DFT results

crystal & symmetry & case & theory & remark & result & experiment \\
\hline
tetragonal BaO2 & I4/mmm & (001) surface, 6.9 Å film & DFT-PBE & - & ionization potential (IP) 4.37 eV & - \\
P & - & sheet & DFT-r2SCAN & - & conduction band minimum below the vacuum level 4.24 eV & - \\
TiMoN & I4_1md & (110)-oriented surface, t_film = 5.9 Å & DFT-r2SCAN & - & surface energy γ 2.84 J/m2 & - \\
beta-silicon nitride & - & (0001)-oriented surface, t_film = 5.8 Å & HSE06@PBE & - & computed band gap E_g 3.72 eV & bulk Si3N4 (amorphous): band gap 5.0 eV (298 K) \\
In4PN3 & P-43m & - & MACE-MPA-0 (machine-learned potential) & - & cell volume per atom 18.0 Å3/atom & - \\
LiGe2N3 & Cmc2_1 & (110)-oriented surface, t_film = 4.8 Å & DFT-PBEsol & - & conduction band minimum below the vacuum level 3.29 eV & - \\
CdHg3I3Br5 & Pmm2 & - & DFT (LDA) & - & cell volume per atom 33.3 Å3/atom & - \\
Be5Hf & P6/mmm & neutral Be vacancy (8-fold site), 54-atom cell & DFT-PBE & - & electronic density of states near the Fermi level (within about 0.4 eV) 0.269 states/eV per atom & - \\
CoPtSi2 & Pmc2_1 & (010)-oriented surface, t_film = 17.7 Å & DFT-r2SCAN & - & work function Φ 4.72 eV & - \\
GaAlAsSb & Cm & - & DFT (LDA) & - & electron effective mass 0.04 m_0 & - \\
Ba2SrTi3O9 & P4mm & Ni substituting for Ti (site 1 of 3), 1 in 6 & r2SCAN0 & - & computed energy gap between occupied and unoccupied states 2.084 eV & - \\
Ru2Pt & Immm & - & DFT-r2SCAN & - & a 2.708 Å; unit-cell parameter b 3.796 Å; lattice parameter c 8.231 Å & - \\
Cu2Sb-type MnAlGe & P4/nmm & neutral Mn vacancy, 24-atom cell & revTPSS & - & electronic density of states near the Fermi level (within about 0.4 eV) 0.407 states/eV per atom; spin polarisation near the Fermi level -14.37 %; net μ_spin per cell 13.14 μB; maximum atom-resolved spin moment 2.263 μB & - \\
Hf2Zr2Si4Se3S & I4mm & - & DFT-PBEsol & doubtful: it includes the strain energy of another functional's geometry & excess enthalpy over a mechanical mixture of P4mm HfZrSi2S2 and P4mm HfZrSi2Se2 9.637 meV atom⁻¹ & - \\
anticotunnite sodium sulfide & - & (010)-oriented surface, t_film = 8.6 Å & DFT-PBE & - & surface energy γ 0.39 J/m2 & - \\
Ga3P2As & P3m1 & (11-20)-oriented surface, t_film = 3.9 Å & PBEsol+D3 & - & conduction band minimum below the vacuum level 3.77 eV & - \\